DFT results

When alpha-ThSi2-type LaGe2 (I41/amd) is calculated with PET-MAD-S 1.6 (machine-learned potential), the frequency of the lowest Γ-point optical mode (negative values denote imaginary frequencies) is -29.83 1/cm. When beryllium selenide (P4/nmm, tetragonal) (+0.5% uniaxial strain along [100]) is calculated with HSE06+D3, the frequency of the lowest Γ-point optical mode (negative values denote imaginary frequencies) is 136.3 1/cm. When CuGeP2 (I-42d, tetragonal) (+2% biaxial strain in the (001) plane, other dimensions held) is calculated with HSE06, the frequency of the lowest Γ-point optical mode (negative values denote imaginary frequencies) is 102.7 1/cm. When InLuZn (P-62m) is calculated with HSE06, the frequency of the lowest Γ-point optical mode (negative values denote imaginary frequencies) is 79.00 1/cm. When half-Heusler ZrNiGe (F-43m) is calculated with PET-OMat-S (machine-learned potential), the frequency of the lowest Γ-point optical mode (negative values denote imaginary frequencies) is 209.5 1/cm, the average lattice thermal conductivity at 300 K is 18.29 W/(m·K) and the isotopically pure lattice thermal conductivity κ_pure at 300 K, averaged over x, y and z is 21.10 W/(m·K). When zirconium tungsten sulfide (Zr2WS6) (C2/m, monoclinic) is calculated with rVV10, the frequency of the lowest Γ-point optical mode (negative values denote imaginary frequencies) is 65.90 1/cm. When indium arsenide (In3As2) (R-3m, rhombohedral) is calculated with r²SCAN, the frequency of the lowest Γ-point optical mode (negative values denote imaginary frequencies) is 58.39 1/cm. We ran r²SCAN on Cu2SiO4 (I-42d, tetragonal) (+1.6% biaxial strain in the (001) plane, other dimensions held) and found that its frequency of the lowest Γ-point optical mode (negative values denote imaginary frequencies) is -43.25 1/cm. We ran PET-MAD-S 1.6 (machine-learned potential) on MgZr2Ti intermetallic (P4/mmm, tetragonal) and found that its frequency of the lowest Γ-point optical mode (negative values denote imaginary frequencies) is 98.84 1/cm. We ran PBEsol on lanthanum hafnium niobium oxide (LaHfNbO6) (P-31c, trigonal) (-0.5% biaxial strain in the (0001) plane) and found that its frequency of the lowest Γ-point optical mode (negative values denote imaginary frequencies) is 64.86 1/cm, its direction-averaged optical dielectric constant is 4.716, its directionally averaged long-wavelength refractive index is 2.172 and its birefringence n_∥ − n_⊥ relative to the optic axis is -0.190. When Ge9Si (R3m, rhombohedral) is calculated with r²SCAN, the frequency of the lowest Γ-point optical mode (negative values denote imaginary frequencies) is 49.49 1/cm. When Sn3PtS6Se2 (P3m1, trigonal) (+2.4% uniaxial strain along [11-20], other dimensions held) is calculated with r2SCAN+D3(BJ), the frequency of the lowest Γ-point optical mode (negative values denote imaginary frequencies) is 15.32 1/cm.